Calculated properties

crystal, symmetry, theory, remark, in-plane (⊥ c) coefficient of linear thermal expansion at 300 K [ppm/°C], c-axis coefficient of thermal expansion (CTE) at 300 K [ppm/°C]
Ru2ZrGe, P4/mmm, r²SCAN, "doubtful: the k-mesh, or the interpolation on it, may be too coarse", 7.246, 9.373